First-principles data

According to PW6B95-D3(BJ)//ωB97X-D3(BJ), the gas-phase abstraction HfF4 + GeH3 → HfF3 + GeH3F (remark: the same calculation in ωB97M-V missed its lab check on transition metals' reaction enthalpies; strong spin-orbit coupling is left out) has an enthalpy change of the reaction at 298 K of 126.0 kJ mol⁻¹. According to r²SCAN+rVV10, the reaction Si-C + CH3OH → Si-OCH3 + H-C of one molecule with one Si-C bond in a-SiBCN (8 at.% H, Si<sub>28</sub>B<sub>24</sub>N<sub>54</sub>C<sub>8</sub>H<sub>10</sub> supercell) (at one 1.82 Å bond picked for a low transition state, with the attacked Si bonded to 3 N and 1 C, and the leaving C to 1 B and 2 Si at angles of 106° and 133° to the bond, before the molecule comes) (remark: the glass is a bond-switching model) has a Bader effective charge of the Si being attacked of 3.04 e and a Bader charge of the leaving carbon of -2.58 e. According to HISS, substitutional tungsten (W_Hf) near the interface in an amorphous HfO<sub>2</sub>-on-SiO<sub>2</sub> stack, both layers amorphous (0.3 Å into the amorphous HfO2 from interface 2, at a site bonded to 7 O) (remark: one site in one model; the glass itself may hold the carrier; includes a wider rearrangement of the stack; not converged with the cell's size; the same calculation in HSE06 missed its lab check) has a -3/-4 trap level above the valence band edge of amorphous HfO<sub>2</sub> of 6.28 eV. According to DFT-HSE06, the Zr–O complex (ZrAl–ON) in wurtzite AlN (charge 0, spin 1, about Cs symmetry, nucleus: Al with 1 O at 1.82 Å and 3 N at 1.85 to 1.88 Å, 3.21 Å from the atom with the most spin, mean of 2 alike) (remark: the ground state is unsure) has a ²⁷Al quadrupolar coupling constant of 9.13 MHz, a η of 0.54, a spin density integrated over the atom's Voronoi cell of 0.009 electrons, a PAW-sphere s spin population of the atom of 0.001 electrons, a p contribution to the site's PAW-sphere spin magnetisation of 0.002 electrons and an atomic d spin population ρ<sub>d</sub> (PAW sphere) of 0.001 electrons. According to r²SCAN+rVV10//rev-vdW-DF2, the reaction MoOCl4* → MoOCl3* + Cl* on Si-terminated Mo3Si(110) precovered with 14.8 O per nm² (1.35 nm² cell) (remark: the same calculation in rev-vdW-DF2 missed its lab check on clean surfaces' barriers; the surface itself rearranges; an adsorbed state may be short-lived; only a state on top of the layer, and a chemisorbed one may have been missed; it may split as it lands; the layer has a lower arrangement that the search missed; the layer rearranges into a higher form than its reference, and a lower one may exist) has an activation energy (E<sub>a</sub>) relative to the adsorbed reactant state of 0.01 eV. At the ωB97M-V/SMD//B3LYP-D4 level, the fourth intermediate in the aqueous cleavage of the Si-N bond of Si(NH2)F2-NHSiH3 (a cluster model of silicon nitride) by F⁻ with NH4⁺ (3 further explicit waters, etchant at 1 mol/L, its parts already together, associative path; at this point: adduct) shows a Si-N Wiberg bond order (bond to the leaving group) of 0.45, an intrinsic atomic orbital (IAO) charge on the Si center of 1.91 e, a leaving N atom charge (IAO) of -0.93 e and a Si–O Wiberg index for the newly created bond of 0.61. At the PBEsol ΔSCF on HSE06 geometries level, a C atom (bonded to 4 Si at 1.79 to 1.86 Å; 2.7 Å from the defect's centre; 1.6 Å into the 4H-SiC from the interface at the Si face (0001) of 4H-SiC) at interstitial H (charge 0; spin moment 1 μB; 1.1 Å into the amorphous SiO2 from the interface at the Si face (0001) of 4H-SiC) in a stack of nitrided SiO<sub>2</sub> on the (0001) and (000-1) faces of 4H-SiC (remark: atoms' shifts narrowly missed their lab check; one small model of the interface) shows a C 1s ΔBE, initial-state part (with defect minus without, same atom) of 0.63 eV and a final-state contribution to the C 1s core-level shift relative to the same atom without the defect of -0.07 eV. According to harmonic transition-state theory on r²SCAN+rVV10//rev-vdW-DF2, the elementary step CH<sub>3</sub>CH(CH<sub>3</sub>)CH<sub>3</sub>* → CH<sub>3</sub>C(CH<sub>3</sub>)CH<sub>3</sub>* + H* at the Al/Ru-terminated (110) surface of RuAl (remark: the same calculation in rev-vdW-DF2 missed its lab check on barriers; the slab's lower magnetic state isn't used) has a lg(k<sub>fwd</sub>/s⁻¹) at 200 °C of 4.6, a lg(k<sub>fwd</sub>/s⁻¹) at 300 °C of 6.0, a lg(k<sub>fwd</sub>/s⁻¹) at 400 °C of 7.0, a log₁₀(k_−1/s⁻¹), reverse step, per site with θ = 1 for each reacting adsorbate, T = 300 °C of 5.8 and a log10 of the reaction probability per incident gas molecule at 300 °C of -4.0. According to r²SCAN on r²SCAN+rVV10 geometries, an O atom (in HO2; bonded to O, and to Si of the surface) of reacted O2 (turned into HO2 (with H from the slab, on Si)) on α-cristobalite SiO2(101) with 4.9 Si-H per nm² (coverage 0.61 per nm²) (remark: other products may be lower; less sure, as electrons probably drifted into a level that the hole pulls down) has a Bader charge of O with the core hole (hole charge included) of -0.41 e and a Bader electron gain ΔN of the adsorbate in response to core ionization (overestimates the transferred charge) of 0.27. According to DFT-r2SCAN, LiF (space group Fm-3m) (in shear on (111) along [11-2], other stresses relaxed) has a τ<sub>true</sub>(γ = 1.4%) of 0.76 GPa, a τ<sub>true</sub>(γ = 3.5%) of 1.87 GPa, a τ<sub>true</sub>(γ = 7%) of 3.83 GPa, a τ<sub>true</sub>(γ = 10.5%) of 5.67 GPa, a τ<sub>true</sub>(γ = 14%) of 7.33 GPa and a τ<sub>true</sub>(γ = 17.5%) of 8.75 GPa. At the r²SCAN molecular dynamics level, a knocked-on nitrogen atom in BN (hexagonal BN structure, bonded to 3 B, 192-atom cell at 0 K, at r2SCAN+rVV10's lattice, kicked about 3° off [0001], 88° from pointing at a bonded neighbour, on a line that passes 0.2 Å from the B atom 3.2 Å ahead, one trajectory after a recoil of 32.6 eV) shows a primary knock-on atom (PKA) kinetic energy E<sub>k</sub> at a simulation time of 2.65 fs of 31.02 eV, a primary knock-on atom (PKA) kinetic energy E<sub>k</sub> at a simulation time of 3.72 fs of 29.42 eV, a primary knock-on atom (PKA) kinetic energy E<sub>k</sub> at a simulation time of 5.36 fs of 26.22 eV, a primary knock-on atom (PKA) kinetic energy E<sub>k</sub> at a simulation time of 7.66 fs of 21.21 eV, a primary knock-on atom (PKA) kinetic energy E<sub>k</sub> at a simulation time of 11.57 fs of 12.11 eV and a primary knock-on atom (PKA) kinetic energy E<sub>k</sub> at a simulation time of 17.4 fs of 2.04 eV. At the HISS level, a Ge dangling bond (backed by two Si and one Ge) with N in place of the Ge near the interface of SiO2 on relaxed Si0.25Ge0.75(001) (1.4 Å into the Si0.25Ge0.75 from interface 1) (remark: one site in one model; one charge is only metastable; the same calculation in HSE06 missed its lab check) shows an energy of the +2/+1 transition level relative to the valence-band edge of Si<sub>0.25</sub>Ge<sub>0.75</sub> of -0.35 eV, an energy of the +2/0 transition level relative to the valence-band edge of Si<sub>0.25</sub>Ge<sub>0.75</sub> of -0.87 eV, an energy of the +1/0 transition level relative to the valence-band edge of Si<sub>0.25</sub>Ge<sub>0.75</sub> of -1.39 eV, an energy of the 0/-1 transition level relative to the valence-band edge of Si<sub>0.25</sub>Ge<sub>0.75</sub> of 1.21 eV, an energy of the 0/-2 transition level relative to the valence-band edge of Si<sub>0.25</sub>Ge<sub>0.75</sub> of 1.23 eV and an energy of the -1/-2 transition level relative to the valence-band edge of Si<sub>0.25</sub>Ge<sub>0.75</sub> of 1.25 eV. At the DFT-PBEsol level, the band of the Si-H stretch of SiH bonded to three Rh (one mode per cell) at the reacting site after the step SiH2Cl* → SiH2* + Cl* (earlier: SiH2Cl2 dissociates at its bond to Cl) on uncovered (111) face of rhodium (1.0 nm² cell) (remark: not checked against measurements; the product may have lower forms) shows an IR intensity per cell with the field normal to the surface of 25 km/mol. At the harmonic transition-state theory on rev-vdW-DF2 level, the surface step Ir(cyclo[CH<sub>2</sub>CHCHCHCHCH])(C5H4Et)* → Ir(C5H4Et)* + cyclo[CH<sub>2</sub>CHCHCHCHCH]* on Ir(111) (remark: this method missed its lab check on barriers; an adsorbate's ring lies on the surface, and has nearly left its metal) shows a lg(k<sub>fwd</sub>/s⁻¹) at 200 °C of 6.9, a lg(k<sub>fwd</sub>/s⁻¹) at 300 °C of 7.9 and a lg(k<sub>fwd</sub>/s⁻¹) at 400 °C of 8.7. At the DFT-HSE06 level, the Zr–Mg complex (ZrIn–MgIn) in bixbyite In<sub>2</sub>O<sub>3</sub> (space group Ia-3) (charge +1, spin 1/2, on the In site with 6 O at a mean 2.18 Å and the In site with 6 O at a mean 2.19 Å, about C1 symmetry, nucleus: Zr with 6 O at 2.05 to 2.20 Å, part of the defect, 4.98 Å from the atom with the most spin) (remark: the isotropic part is numerically unsure by about 3 MHz; the isotropic part lacks core polarization) shows an isotropic ⁹¹Zr HFCC of -0.11 MHz. At the rev-vdW-DF2 level, an ordered monolayer of the thiol C12H26S (R-SH → RS* + ½ H2, R = dodecyl) on clean Ti(0001) single-crystal surface (3.85 molecules per nm², 2 per cell) (remark: this kind of calculation missed its lab check; r2SCAN+rVV10's magnetism here may be an artefact; such changes were mostly too negative; without spin, though the layer may be magnetic) shows a work function change upon coating of -1.75 eV. According to DFT-r2SCAN, Al-vacancy-assisted migration of Al-site Ca in theta-Al<sub>2</sub>O<sub>3</sub> (path: the lowest for long-range travel along one line, charge -4) (remark: depends on the cell's size; a rival form or path lies close; not checked against measurements) has an energy barrier to migration with the cell volume changed hydrostatically by -1.5% of 3.213 eV, an energy barrier to migration with the cell volume changed hydrostatically by +1.5% of 2.810 eV, a diffusion barrier at -2% equibiaxial strain in the (001) plane of 3.923 eV, an E<sub>m</sub> under [100] uniaxial stress at -1% strain of 3.051 eV and an E<sub>m</sub> under [100] uniaxial stress at +1% strain of 2.966 eV. At the LAK with a full core hole on r²SCAN geometries level, an O atom (neighbours Ga at 1.87 Å (which has 5 O), Zn at 1.90 Å (3 O), Ga at 1.92 Å (6 O)) in amorphous gallium-zinc oxide (5:1 Ga:Zn) (defect-free, quenched sample 4, 1 eV broadening, energy scale calibrated to ZnO's measured peak) (remark: such values missed their lab check; a learned potential made the glass) shows an oxygen K-edge XAS onset (0.25 Mb cross-section threshold) of 532.61 eV, a centroid energy of the O K-edge absorption spectrum between 528 and 548 eV of 539.00 eV, a position of the 1st of 3 absorption peaks at the O K edge of 535.0 eV, an O K-edge absorption peak energy (2nd of 3 peaks) of 538.1 eV and an oxygen K-edge NEXAFS peak position (3rd peak out of 3) of 540.5 eV. According to ωB97M-V/SMD//B3LYP-D4, the conversion of HF and SiF(OH)<sub>2</sub>(GeH<sub>3</sub>) to SiF<sub>2</sub>(OH)<sub>2</sub> and GeH<sub>4</sub> in an aqueous medium (undissociated molecules at 1 mol/L in pure water, no explicit solvent) (remark: checked against only a few measurements; the continuum hydrates HF too weakly) has a reaction Gibbs energy Δ<sub>r</sub>G at 25 °C of -138.5 kJ mol⁻¹ and a Δ<sub>r</sub>E (electronic) of -130.8 kJ mol⁻¹. At the DFT-PBEsol level, the band of the antisymmetric N-H stretch of weakly hydrogen-bonded NH2 bonded to Si (one mode per cell) at the reacting site after the step N-H* + Hf(NMe2)4 → N-Hf(NMe2)3* + HNMe2 on amorphous Si3N4 with 4.3 NH2 and 4.3 NH per nm² (1.2 nm² cell) (remark: not checked against measurements; one small patch, and a learned potential made the glass; the product may have lower forms; rough, from few k-points) shows an IR intensity per cell summed over both in-plane directions of 74 km/mol. At the DFT-HSE06 level, an O vacancy near the interface of SiO2 on Si3N4 (model 2) (0.6 Å into the amorphous SiO2 from interface 1, at a site bonded to 2 Si) (remark: one site in one model) shows a total spin moment in charge state +2 of 0.00 μ_B and a minimum silicon–silicon separation across the vacancy in the +2 charge state of 4.07 Å. At the DD-RSH-CAM level, Ba at the Ga position (BaGa) in ZnInGaO<sub>4</sub> (space group R3m) (remark: the carriers may be the host's own; a charge may not be stable; the host's gap may be too wide; this method missed its lab check) shows a donor level (+1/0) above E<sub>v</sub> of 1.66 eV and a donor level (+1/0) below E<sub>c</sub> of 2.82 eV. According to optB88-vdW//rev-vdW-DF2, the reaction Mo(CH2CHCH2)Cp(CO)2* → Mo(cyclo[CCHCHCHCH])(CH2CHCH2)(CO)2* + H* on Mo(321) precovered with 10.8 H per nm² (1.67 nm² cell) (remark: the same calculation in rev-vdW-DF2 missed its lab check on clean surfaces' barriers; the barrier may be too high, as the path starts above the reactants' lowest state; the barrier may be too low, as DFT didn't follow the whole path; the clean surface was searched harder than the layer) has a coverage-induced shift of the transition-state energy from its clean-surface value, both relative to the gas phase of 2.55 eV. According to HSE06 on r²SCAN geometries, an In atom (neighbours O at 2.11, 2.15, 2.21, 2.26 and 2.26 Å; H at 1.85 Å; nearest metal Ga at 3.01 Å; 1.85 Å from the defect) at an O vacancy holding one H (charge -1; as H on metal; the missing O was bonded to 2 In and 1 Ga; nearest metals In at 1.9 Å, In at 2.0 Å, Ga at 2.8 Å, In at 3.4 Å and In at 3.4 Å) in amorphous indium-gallium oxide (2:1 In:Ga) (remark: such values missed their lab check, which had only other elements; a learned potential made the glass; it may ionize in a larger cell; metals trap two of the electrons, and in HSE06 such forms are almost never as stable as charge +1; includes a lasting rearrangement of the glass) has a nuclear quadrupole interaction constant C_Q(¹¹⁵In) of 236 MHz and a quadrupole asymmetry parameter η of 0.45. At the G0W0@ωB97X-D3(BJ)//ωB97X-D3(BJ) level, gaseous Ru(cod)(CO)3 (name: tricarbonyl(1,5-cyclooctadiene)ruthenium) (remark: not checked against measurements) shows a binding energy of occupied level 7, counted from the highest, with levels of like energy grouped of 11.4 eV, a binding energy of occupied level 8, counted from the highest, with levels of like energy grouped of 11.8 eV, a binding energy of occupied level 9, counted from the highest, with levels of like energy grouped of 12.4 eV, a binding energy of occupied level 10, counted from the highest, with levels of like energy grouped of 12.6 eV, a binding energy of occupied level 11, counted from the highest, with levels of like energy grouped of 12.9 eV and a binding energy of occupied level 12, counted from the highest, with levels of like energy grouped of 14.0 eV. According to PBEsol ΔSCF on r²SCAN+rVV10 geometries, a surface Ti atom (bonded to 5 N, and to N of the adsorbate; 0.3 Å above the adsorbate-free surface's top heavy atom) beside the adsorbed product of the step SiH3* → SiH2* + H* (earlier: SiH3(NiPr2) dissociates at its bond to NiPr2) on clean (100) surface of TiN (coverage 0.86 per nm²) (remark: its lab check passed, but had no case like this; the product may have lower forms) has a binding energy offset of the titanium 2p3/2 photoemission peak from the substrate's own peak of 0.45 eV. According to HSE06 ΔSCF on r²SCAN+rVV10 geometries, a Cl atom (bonded to 2 Zn of the surface) of reacted TaCl5 (split into Cl4Ta (on F, O and Zn) and Cl (on Zn)) on fluorinated wurtzite ZnO(10-10) slab, 11.9 F per nm² (coverage 0.75 per nm²) (remark: not checked against measurements; the surface is metastable, as it has a lower form; other products may be lower) has a Cl 2p3/2 CLS relative to gas-phase TaCl<sub>5</sub> (Cl bonded to Ta, averaged over 5 atoms) of -0.41 eV. At the r²SCAN+rVV10 + harmonic transition-state theory on rescaled r²SCAN geometries and vibrations level, S migration by the interstitial mechanism in Ni2Al3 (space group P-3m1) (at rest S takes a site of Ni and pushes that atom out, in the fastest direction, within the (001) plane, under 1 bar each of H2S and H2, as if the solution stayed dilute and no compound formed) (remark: not checked against measurements; the lowest interstitial has a host atom off its site, which may take a high barrier to reach; in the undisturbed crystal it would dissolve less, bind to vacancies more strongly and perhaps move faster; one saddle of the network is mostly a move of host atoms, with an assumed prefactor; reaching this path from the most stable site may cost more) shows a log10 P (permeability in atoms/m/s, T = 100 °C) of -7.9, a log10 P (permeability in atoms/m/s, T = 400 °C) of 4.5 and a log10 P (permeability in atoms/m/s, T = 800 °C) of 10.4. At the DFT-r2SCAN level, substitutional S on the Sb site at the Al-core 30° Shockley partial in AlSb (space group F-43m) (Burgers vector 1/6⟨112⟩, line along ⟨110⟩, glide plane (111), core structure: glide set, with its core atoms paired along the line, one defect per 17.5 Å of line) shows a shortest interatomic distance to S at the core in charge state +1 of 2.47 Å, a q_Löwdin(S) at the dislocation core, defect charge q = +1 of -0.24 e, a distance from the dislocation core center to the most stable site, q = +1 of 3.1 Å and an excess Voronoi volume of its most stable site in the clean dislocation core, for charge state +1 of -0.2 %. At the r²SCAN molecular dynamics level, the recoil ejection of Br from the surface of initially bare Cu(110), then modified (added Br: 11.2 per nm²) (kick along the outward normal to the Br atom, which has 2 Br-Cu bonds to the surface and is outermost, 0.72 nm² cell at 0 K) (remark: this method missed its lab check on differences between elements' cohesive energies; from the kinematics of one elastic head-on hit from behind, so not a sputtering threshold) shows an incident He ion energy E<sub>i</sub> at which T<sub>max</sub> reaches the recoil threshold of 24.0 eV, an incident Ne ion energy E<sub>i</sub> at which T<sub>max</sub> reaches the recoil threshold of 6.78 eV, an incident Ar ion energy E<sub>i</sub> at which T<sub>max</sub> reaches the recoil threshold of 4.91 eV, an incident Kr ion energy E<sub>i</sub> at which T<sub>max</sub> reaches the recoil threshold of 4.37 eV, an incident Xe ion energy E<sub>i</sub> at which T<sub>max</sub> reaches the recoil threshold of 4.64 eV and an electron energy at which the maximum energy transfer T<sub>max</sub> equals the threshold recoil energy of 140 keV. According to r²SCAN+rVV10, the band of the antisymmetric deformation of CH3 bonded to Al and Hf (the higher in wavenumber of 2 such; one mode per cell) at the reacting site after the step O-H* + AlMe3 → O-AlMe2* + CH4 on hydroxylated (-111)-oriented monoclinic HfO<sub>2</sub> surface with 2.3 × 10¹⁴ terminal and 2.3 × 10¹⁴ bridging OH per cm² (1.3 nm² cell) (remark: such values missed their lab check in r2SCAN+rVV10; the product may have lower forms) has a ν̃_harm of 1456 1/cm and a harmonic wavenumber ν̃ of the deuterated analogue (D instead of H) of 1054 1/cm. According to r²SCAN+rVV10//rev-vdW-DF2, the dissociation of Al(C<sub>2</sub>H<sub>5</sub>)<sub>3</sub>* into Al(C<sub>2</sub>H<sub>5</sub>)<sub>2</sub>* and C<sub>2</sub>H<sub>5</sub>* on the Al/Ir-terminated IrAl(110) surface precovered with 15.6 Ir atoms per nm² (1.02 nm² cell) (remark: the same calculation in rev-vdW-DF2 missed its lab check on clean surfaces' barriers; no saddle, as the path falls straight to the products) has an apparent activation energy along the proposed path, relative to the reactant in the gas phase of -3.60 eV.